Simulation summary

diamond cubic Si (Fd-3m), Co on Si's site, charge -2, spin 3/2, about Td symmetry, nucleus: Co with 4 Si at 2.31 Å, part of the defect and with the most spin; r2SCAN on HSE06 geometries (remark: sensitive to the k-mesh); Voronoi spin population of the atom: 1.992 electrons
beta-Si3N4 (P63/m), vacancy of N next to a vacancy of Si, charge 0, spin 1/2, on the N site with 3 Si at a mean 1.73 Å, about Cs symmetry, nucleus: Si with 4 N at 1.73 to 1.74 Å, 4.04 Å from the atom with the most spin, mean of 2 alike; DD-PBE0 on HSE06 geometries; Voronoi spin population of the atom: 0.003 electrons
4H-SiC (P63mc), F on C's site next to a vacancy of Si, 4H polytype, charge +2, spin 3/2, on the hexagonal site of Si and the quasi-cubic site of C, about Cs symmetry, nucleus: F with 2 Si at 1.89 to 1.90 Å, part of the defect, 3.29 Å from the atom with the most spin; r2SCAN on HSE06 geometries (remark: a state with opposed spins is lower; not HSE06's ground state); Voronoi spin population of the atom: 0.022 electrons
alpha-quartz silicon dioxide, (N_O + B_Si) complex, charge 0, spin 1, about C1 symmetry, nucleus: Si with 3 O at 1.59 to 1.60 Å and 1 N at 1.78 Å, 1.78 Å from the atom with the most spin; r2SCAN on HSE06 geometries (remark: the ground state is unsure; HSE06, which gave the structure, may spread the hole too far); Voronoi spin population of the atom: 0.006 electrons
wurtzite gallium(III) nitride, (V_N + Fe_Ga) complex, charge +3, spin 5/2, about C3v symmetry, nucleus: Ga with 4 N at 1.93 to 1.97 Å, 3.29 Å from the atom with the most spin, mean of 6 alike; PBEsol on HSE06 geometries; Voronoi spin population of the atom: 0.016 electrons
zinc-blende SiGe (F-43m), interstitial Fe, an ordered alloy, charge 0, spin 1, about Td symmetry, nucleus: Si with 4 Ge at 2.40 Å, 6.05 Å from the atom with the most spin, mean of 12 alike; DD-PBE0 on HSE06 geometries; Voronoi spin population of the atom: -0.001 electrons
monoclinic HfO2 (P21/c), F on O's site next to a vacancy of O, charge 0, spin 1/2, on the O site with 4 Hf at a mean 2.20 Å and the O site with 3 Hf at a mean 2.08 Å, about C1 symmetry, nucleus: Hf with 6 O at 2.04 to 2.25 Å, 3.29 Å from the atom with the most spin; r2SCAN on HSE06 geometries; Voronoi spin population of the atom: 0.086 electrons
sinoite (disilicon dinitride oxide), (H_i + N_O) complex, charge +1, spin 1/2, about Cs symmetry, nucleus: Si with 1 O at 1.62 Å and 3 N at 1.72 to 1.73 Å, 3.84 Å from the atom with the most spin, mean of 2 alike; PBEsol on HSE06 geometries; Voronoi spin population of the atom: 0.001 electrons
m-zirconium dioxide, Ti_Zr, charge -2, spin 1, about C1 symmetry, nucleus: Ti with 7 O at 2.15 to 2.35 Å, part of the defect and with the most spin; r2SCAN on HSE06 geometries; Voronoi spin population of the atom: 1.457 electrons